r²SCAN run on ilmenite-type MgGeO3 in R-3 finished: me* = 0.36 m_e